Sc₂Ti₃N₄ (space group P3̄m1) (+2% biaxial strain in the (0001) plane) was studied in SCAN, where its calculated energy gap equals 0.00 eV.
Mn4GaC2As (space group P-6m2) (no spin) was studied in TM (remark: doubtful: the cell isn't fully relaxed), where its cell volume per atom equals 10.7 Å3/atom.
Cd₃SiO (space group Imma) was studied in r²SCAN, where its density of states N(E) averaged over approximately E_F ± 0.2 eV equals 0.149 states/eV per atom.
Within MEAM (force field), MnFe₅CoNi (space group Immm) is found to have a cell volume per atom of 11.7 Å3/atom.